Calculated properties

| compound | space group | case | theory | remark | result | experiment |
|---|---|---|---|---|---|---|
| C | - | freestanding sheet, uniaxially strained in-plane by +1.2%, normal to a shortest lattice vector | PBE | - | frequency of the lowest Γ-point optical mode (negative values denote imaginary frequencies) 870.8 cm⁻¹ | - |
| CaO6Ru2Sr | I-42m | uniaxially strained by +3% along [110] | PET-OMat-S (machine-learned potential) | - | cell volume per atom 12.2 A^3/atom | - |
| Fe2NiSn | Ama2 | - | PBEsol | - | net magnetic moment μ 1.23 μ_B/atom | - |
| GaGeScSe4 | I-4m2 | - | PET-OMat-S (machine-learned potential) | - | frequency of the lowest Γ-point optical mode (negative values denote imaginary frequencies) -62.14 cm⁻¹ | - |
| AgGe2Y2 | P4/mbm | biaxial ε_∥ = +2%, (100) plane | r2SCAN | - | calculated VBM–CBM gap 0.00 eV | - |
| Ga4S2SeTe | P3m1 | uniaxially strained by -1% along [1-100] | PBE+D3(BJ) | doubtful: the gap is so narrow that the bands may be crossed or inverted | calculated VBM–CBM gap 0.03 eV | - |
| AlGaO6Sc2 | R3 | biaxial ε_∥ = +3%, (0001) plane | PBEsol | - | cell volume per atom 10.7 A^3/atom | - |
| NbO6Sr2W | P4/m | at a pressure of 8 GPa | PET-OMAD-S (machine-learned potential) | - | cell volume per atom 12.2 A^3/atom | - |
| Al2LuO6Y | I-42m | - | PBE0@PBE | - | calculated VBM–CBM gap 6.40 eV | - |
| LuRu3B2 | P6/mmm | - | PBEsol | - | density of states N(E) averaged over approximately E_F ± 0.2 eV 0.604 states/eV per atom | - |
| B2 LaZn | - | - | PBE | - | cell length a 3.762 Å; crystal density 6.373 g/cm³; mean nearest-neighbour distance 3.258 Å; shortest Zn–neighbor distance in the first coordination shell 3.258 Å; distance from zinc to the furthest atom in its first coordination sphere 3.258 Å | a = 3.76 Å (B2) |
| Cl6PbRb2 | Fm-3m | - | PBEsol | - | crystal density 3.704 g/cm³; mean nearest-neighbour distance 2.772 Å; cell length a 10.19 Å; mean distance between the lead site and the 6 closest atoms 2.534 Å | a = 10.215 Å (K2PtCl6 type) |